First-principles data

## Ru at an Al site of the [1-10] Σ3 (112) symmetric tilt grain boundary in ordered L1_2 Al3Sc, substituting for Al 0.9 Å from the boundary plane, one solute atom per 1.64 nm²
r²SCAN results
remark: not checked against measurements
impurity segregation energy with respect to a substitutional lattice site in bulk Al3Sc (negative if bound): 0.21 eV

## W-for-Sc substitution at the CSL interface of Al3Sc(111) and WC-type TaN(0001) (N-terminated), one solute atom per 0.87 nm², matched at 1:4 surface cells, rotated by 0°, TaN strained by -1.6% and -1.6%
PBEsol results
remark: not checked against measurements; an idealized interface, with no sites tried inside the TaN
energy of the solute at its most stable segregation site minus that on a substitutional site in bulk Al3Sc: -0.42 eV